{"compound": "the transition state of the gas-phase protolysis Ti(CH3)2Cp2 + HCOOH → Ti(HCOO)(CH3)2Cp + CpH", "system": "singlet path", "method": "ωB97X-D3(BJ)", "breaking Ti–C bond length [Å]": 2.46, "Mayer bond order (MBO) of the Ti–C bond being broken": 0.68, "breaking H–O bond length [Å]": 1.24, "Mayer bond order (MBO) of the H–O bond being broken": 0.45, "d(Ti–O) of the forming bond [Å]": 2.02, "Mayer bond order (MBO) of the Ti–O bond being formed": 0.44}